First-principles data

RPBE on rescaled r2SCAN geometries gives cleavage along a (100) plane doped with Zr at Mo sites in Mo [Im3̄m] (zirconium sheet concentration 2.52/nm², equivalent to 1 in every 4 primitive planar cells, neutral supercell, split at an interlayer distance of 1.58 Å) (remark: not checked against measurements; may be of another magnetic state) a change in unrelaxed cleavage energy per Zr atom with respect to the pristine crystal of -1.03 eV, a maximum traction under rigid separation (estimated at the r2SCAN peak-traction opening) of 34.4 GPa and a relative change in cohesive strength vs. the pure crystal (estimated at the r2SCAN peak-stress separation) of -7.4 %.